{"formula": "Ca5Zn2O7", "sg": "C2/m", "xc": "rigid-ion Morse (force field)", "lowest Γ-point phonon frequency excluding acoustic modes (imaginary reported as negative) [cm^-1]": -159.4}
{"formula": "InGaPSb", "sg": "R3m", "case": "fixed InGaAsSb cell", "xc": "PBEsol", "lowest Γ-point phonon frequency excluding acoustic modes (imaginary reported as negative) [cm^-1]": 50.75}
{"formula": "GeBiSbTe4", "case": "sheet, biaxial strain ε∥ = +1%", "xc": "PET-OMAD-S (machine-learned potential)", "lowest Γ-point phonon frequency excluding acoustic modes (imaginary reported as negative) [cm^-1]": 29.77}
{"formula": "ZrTiS4", "sg": "P-3m1", "case": "under biaxial strain of +2.4% in the (0001) plane, other dimensions fixed", "xc": "PBE+D3(BJ)", "lowest Γ-point phonon frequency excluding acoustic modes (imaginary reported as negative) [cm^-1]": 24.18}
{"formula": "NbSiC2", "sg": "P63mc", "xc": "PET-OMat-S (machine-learned potential)", "lowest Γ-point phonon frequency excluding acoustic modes (imaginary reported as negative) [cm^-1]": 78.33}
{"formula": "SrPbPI", "sg": "Pmm2", "case": "fixed BaPbPI cell", "xc": "PBE", "lowest Γ-point phonon frequency excluding acoustic modes (imaginary reported as negative) [cm^-1]": 12.90}
{"formula": "In4PAs3", "sg": "P-43m", "case": "+0.8% [111] uniaxial strain", "xc": "GFN1-xTB (tight binding)", "lowest Γ-point phonon frequency excluding acoustic modes (imaginary reported as negative) [cm^-1]": 19.82}
{"formula": "InAlN2", "sg": "P3m1", "case": "under biaxial strain of +1% in the (0001) plane, other dimensions fixed", "xc": "PBEsol", "lowest Γ-point phonon frequency excluding acoustic modes (imaginary reported as negative) [cm^-1]": 145.0}
{"formula": "Sb3As", "sg": "R-3m", "case": "ε_biax = -1.5% in the (0001) plane", "xc": "PBE", "lowest Γ-point phonon frequency excluding acoustic modes (imaginary reported as negative) [cm^-1]": 43.71}
{"formula": "Cd2Hg2S3Se", "sg": "P3m1", "xc": "r2SCAN", "lowest Γ-point phonon frequency excluding acoustic modes (imaginary reported as negative) [cm^-1]": 20.58}
{"formula": "indium(I) oxide", "sg": "Pn-3m", "xc": "PBE", "lowest Γ-point phonon frequency excluding acoustic modes (imaginary reported as negative) [cm^-1]": -84.37}
{"formula": "Cu2InGaO4", "sg": "P-3m1", "xc": "SevenNet-l3i5 (machine-learned potential)", "lowest Γ-point phonon frequency excluding acoustic modes (imaginary reported as negative) [cm^-1]": 46.78}